With HSE06, we obtain for substitutional Ir on the Ti site in alpha2-trititanium aluminide (site fraction 1/18) (remark: doubtful: it includes the strain energy of another functional's geometry) a ΔE_sub of -1.05 eV.
Calculations on substitutional Ga on the Ru site in Ru₂B₃ (P6₃/mmc, hexagonal) (doped with 6.25% gallium) with r2SCAN yield an average DOS within approximately ±0.4 eV of the Fermi level of 0.232 states/eV per atom.
Calculations on Y₄SnN₂S (P6̄m2, hexagonal) with r2SCAN yield an average DOS within approximately ±0.4 eV of the Fermi level of 0.319 states/eV per atom.
Calculations on Au₃CuSn₄ (P3̄m1, trigonal) with SOGGA11 yield an average DOS within approximately ±0.4 eV of the Fermi level of 0.349 states/eV per atom.
With N12, we obtain for substitutional Pt on the vanadium site in high-pressure δ-vanadium pentoxide (site fraction 1/8) a net spin magnetisation per cell of 0.997 μ_B and a highest spin moment of any atom of 0.513 μ_B.
Calculations on AlIn₃AsSb₃ (Cm, monoclinic) with OFR2 yield a mixing enthalpy with respect to I4̄2m In₄AsSb₃ and I4̄2m Al₄AsSb₃ of 2.861 meV per atom.
With PET-OMat-S (machine-learned potential), we obtain for the (110) surface of MgNiN (P4/mmm, tetragonal) (film thickness 6.6 Å) a surface energy per unit area of 0.76 J m-2.
Calculations on AgRa₂ReS₆ (Fm3̄m, cubic) with OFR2 yield a V/N of 23.4 Å³ per atom.
With HSE06, we obtain for a neutral interstitial H atom in Pd₂AuIn (P4/mmm, tetragonal) (32-atom host supercell) an average DOS within approximately ±0.4 eV of the Fermi level of 0.164 states/eV per atom.
Calculations on VCo2Ge (I4/mmm) with HSE12s yield a computed band gap Eg of 0.00 eV.
With PBEsol, we obtain for substitutional Ir on the Co site (next to 4 Co and 8 Pt) in FeCo₃Pt₄ (I4/mmm, tetragonal) (site fraction 1/12) an average DOS within approximately ±0.4 eV of the Fermi level of 1.070 states/eV per atom, a DOS spin polarization near EF of -44.42 % and a highest spin moment of any atom of 3.082 μ_B.
With r2SCAN, we obtain for Ba₅SrLu₄O₁₀Te₂ (I4mm, tetragonal) an electron effective mass of 0.49 m₀.